First-principles data

| Formula | Symmetry | Theory | n(0) | Optical dielectric constant | Refractive index at a wavelength of 589 nm | Δn (long-wavelength limit) | Double refraction for 589 nm light | Abbe number V$_{d}$ |
|---|---|---|---|---|---|---|---|---|
| BeBrCl | Ima2 | r2SCAN+rVV10 shifted to the HSE06 gap | 1.73 | 2.98 | 1.75 | 0.049 | 0.052 | 49 |
| NaTlZrF6 | P-31c | r2SCAN shifted to the HSE06 gap | 1.52 | 2.30 | 1.53 | 0.003 | 0.003 | 46 |